crystal & system & theory & remark & optical permittivity along a & optical permittivity along b & optical permittivity along c \\
\hline
superlattice of alternating (111) layers of rock-salt SrO and BaO & alternating 1 and 1 cation layers, zero stress, space group R-3m, pseudocubic axes with a ≤ b ≤ c & GGA-PBEsol & the same calculation in PBEsol on the r2SCAN+rVV10 structure missed its lab check & 4.12 & 4.12 & 4.12 \\
perovskite SrTiO3 with 1 Ti replaced by Hf in a supercell of 4 formula units & biaxially strained (001) film, ε = +2%, space group P1, pseudo-cubic frame with a ≤ b & PBEsol on r2SCAN+rVV10 geometries & this method missed its lab check; for one orientation of the dopants & 5.32 & 5.32 & 5.54 \\
LaInO3 in its perovskite form & stress-free Pnma crystal, a ≤ b ≤ c along the pseudocubic cell edges & LDA & the same calculation in PBEsol on the r2SCAN+rVV10 structure missed its lab check & 4.79 & 4.95 & 4.95 \\
TiO2 in the rutile structure & (001) film strained to 25% of the lattice mismatch with WO2, space group I-4, ideal rutile axes with a ≤ b & GGA-PBEsol & the same calculation in PBEsol on the r2SCAN+rVV10 structure missed its lab check & 6.84 & 6.84 & 8.61 \\